## Cd2SeTe (No. 122), at 0.5 GPa
RS-DDH results
theoretical smallest direct gap: 1.446 eV

## Al4ScP3Se3 (No. 25)
GW (G0W0@HSE06) results
theoretical smallest direct gap: 1.805 eV